## gas-phase reaction Ru(Me-amd)2(CO)2 + NH3 → Ru(NH2)(Me-amd)(CO)2 + HMe-amd, Me-amd: N,N'-dimethylacetamidinato
ωB97M-V//PBE0-D3(BJ) results
remark: not checked against measurements
ΔrH(298 K): 123.0 kJ/mol
free energy change ΔG for the reaction at 298 K, 1 bar: 109 kJ/mol
free energy change ΔG for the reaction at 500 K, 1 bar: 97 kJ/mol
free energy change ΔG for the reaction at 700 K, 1 bar: 85 kJ/mol

## gas-phase ligand exchange Mo(CH2CHCH2)Cp(CO)2 + Al(CH3)3 → Mo(CH2CHCH2)(CH3)(CO)2 + Al(CH3)2Cp
ωB97M-V//ωB97X-D3(BJ) results
remark: not checked against measurements
reaction enthalpy ΔH_r (298 K): 220.4 kJ/mol
molar Gibbs energy change on reaction at 100 °C and a pressure of 1 bar: 205.7 kJ/mol
molar Gibbs energy change on reaction at 200 °C and a pressure of 1 bar: 201.3 kJ/mol
molar Gibbs energy change on reaction at 300 °C and a pressure of 1 bar: 196.8 kJ/mol
molar Gibbs energy change on reaction at 400 °C and a pressure of 1 bar: 192.2 kJ/mol

## gas-phase reaction In(iPr-fmd)3 + H2O → In(OH)(iPr-fmd)2 + HiPr-fmd, iPr-fmd: N,N'-diisopropylformamidinato
ωB97M(2)//PBE0-D3(BJ) results
remark: not checked against measurements
ΔrH(298 K): 55.4 kJ/mol

## gas-phase reaction MoH2Cp2 + Si(OH)4 → MoH2(OSi(OH)3)Cp + CpH, second reactant: a molecular model of a silanol, in a model with no Si-H; surface modeled: silica
ωB97M-V//ωB97X-D3(BJ) results
remark: not checked against measurements
reaction enthalpy ΔH_r (298 K): 137.0 kJ/mol
molar Gibbs energy change on reaction at 100 °C and a pressure of 1 bar: 124.8 kJ/mol
molar Gibbs energy change on reaction at 200 °C and a pressure of 1 bar: 122.5 kJ/mol
molar Gibbs energy change on reaction at 300 °C and a pressure of 1 bar: 120.4 kJ/mol
molar Gibbs energy change on reaction at 400 °C and a pressure of 1 bar: 118.5 kJ/mol

## gas-phase reaction BH2(NiPr2) → BH3 + iPrN=CMe2
ωB97M-V//PBE0-D3(BJ) results
remark: not checked against measurements
ΔrH(298 K): 230.6 kJ/mol
free energy change ΔG for the reaction at 298 K, 1 bar: 178 kJ/mol
free energy change ΔG for the reaction at 500 K, 1 bar: 143 kJ/mol
free energy change ΔG for the reaction at 700 K, 1 bar: 108 kJ/mol

## the gas-phase reaction Be(OMe)2 → BeH(OMe) + HCHO
CCSD(T)//PBE0-D3(BJ) results
remark: not checked against measurements
ΔrH(298 K): 219.2 kJ/mol

## gas-phase reaction Hf(MeCp)2(CH3)2 + HOSiH2OSiH2OH → Hf(OSiH2OSiH2OH)(MeCp)(CH3)2 + MeCpH, second reactant: a molecular model of a pair of neighbouring silanols; surface modeled: silica; MeCpH: 1-methylcyclopentadiene
ωB97M-V//ωB97X-D3(BJ) results
remark: not checked against measurements; the new group bends back onto the metal, which a surface may not allow
reaction enthalpy ΔH_r (298 K): -22.0 kJ/mol
molar Gibbs energy change on reaction at 100 °C and a pressure of 1 bar: -23.9 kJ/mol
molar Gibbs energy change on reaction at 200 °C and a pressure of 1 bar: -24.1 kJ/mol
molar Gibbs energy change on reaction at 300 °C and a pressure of 1 bar: -24.3 kJ/mol
molar Gibbs energy change on reaction at 400 °C and a pressure of 1 bar: -24.3 kJ/mol

## gas-phase reaction Al(CH3CH(CH2)CH3)Cl2 → Al(CH3)Cl2 + CH3CHCH2
PBE0-D3(BJ) results
remark: not checked against measurements
heat of reaction, ΔH, at 298 K: 90.7 kJ/mol
entropy change of the reaction at 298 K and 1 bar: 173 J/(mol K)